Task: estimate the HSE06 on r2SCAN geometries result for rhombohedral InGaZnO4 (R3m) with Ta substituting for 11.1% of the Zn (1.4×10²¹ dopants per cm³) (crystal with Ga and Zn in separate layers, periodic array of neutral dopants, at the undoped r2SCAN lattice, site symmetry m, no spin-orbit coupling) (remark: not checked against measurements; another form is close in energy, and other methods may prefer it).
Answer: centre energy of the second-lowest majority-spin Ta d band in the conduction band relative to E_v 5.79 eV, lower band edge of the next-to-lowest majority-spin Ta d level inside the conduction band, above E_V 5.55 eV, E_top of the second-lowest majority-spin Ta d conduction-band level − E_VBM 5.92 eV, electron occupancy of the next-to-lowest majority-spin Ta d level lying in the conduction band 0.0 % and Ta character of the second-lowest majority-spin Ta d resonance in the conduction band 54 %

Q: What does TASK on r2SCAN geometries give for rutile GeO2 (P42/mnm) with Ta on 2.08% of the Ge sites (7.5×10²⁰ cm⁻³) (periodic array of neutral dopants, at the undoped r2SCAN lattice, no spin-orbit coupling) (remark: not checked against measurements)?
A: The centre energy of the second-lowest majority-spin Ta d band in the conduction band relative to E_v is 5.54 eV, the lower band edge of the next-to-lowest majority-spin Ta d level inside the conduction band, above E_V is 5.52 eV, the E_top of the second-lowest majority-spin Ta d conduction-band level − E_VBM is 5.59 eV, the electron occupancy of the next-to-lowest majority-spin Ta d level lying in the conduction band is 0.0 % and the Ta character of the second-lowest majority-spin Ta d resonance in the conduction band is 73 %.